Simulation summary

Crystal	Case	Theory	Remark	Result
β-Si3N4	point defect Zn_Si, neutral, 2 unpaired electrons	PBEsol (partly with r2SCAN force constants) + T-matrix	not checked against measurements; leaves out scattering by the defect's spin or reorientation; this method makes the pure crystal's conductivity far too high; the force constants are rough; sensitive to a small gap between the defect's levels	lowest frequency of resonant phonon scattering, identified from phase shifts, sharp or broad 4.0 THz
clean (10-10) surface of GaN	surface Ga atom (bonded to 3 N, and to I of the adsorbate; 0.1 Å below the adsorbate-free surface's top heavy atom) beside reacted SiH2I2 (split into H2ISi (on Ga and N) and I (on Ga)), coverage 1.01 per nm²	PBEsol ΔSCF on r2SCAN+rVV10 geometries	its lab check passed, but had no case like this; other products may be lower	ΔEB(Ga 2p3/2) relative to the substrate line 0.27 eV
a-In-Ga-O (cation ratio In:Ga = 3:1)	Ga atom (neighbours O at 1.87, 1.87 and 1.93 Å; H at 1.54 Å; nearest metal In at 2.93 Å; 1.54 Å from the defect) at an O vacancy holding one H (charge 0; as H on metal; the missing O was bonded to 2 In and 1 Ga; nearest metals In at 2.0 Å, Ga at 2.2 Å, Ga at 2.9 Å, In at 3.3 Å and In at 3.6 Å)	DFT (r2SCAN)	not checked against measurements; a learned potential made the glass; it may ionize in a larger cell; this method's Ga and In couplings were 30 to 70% too small in two measured radicals; the isotropic part lacks core polarization; this form is never the stable one in HSE06	a_iso for ⁶⁹Ga 131 MHz; ⁶⁹Ga principal hyperfine coupling (smallest in magnitude) 124 MHz; intermediate-magnitude principal value of the ⁶⁹Ga hyperfine tensor 124 MHz; ⁶⁹Ga hyperfine tensor eigenvalue of greatest magnitude 144 MHz
the transition state of the gas-phase ligand exchange Ti(N(CH3)2)3Cp + Si2H6 → TiH(N(CH3)2)2Cp + CH3N(CH3)SiH2SiH3	singlet path	ωB97X-D3(BJ)	-	Si···N separation in the nascent bond 2.20 Å; Mayer bond order of the incipient Si···N bond 0.33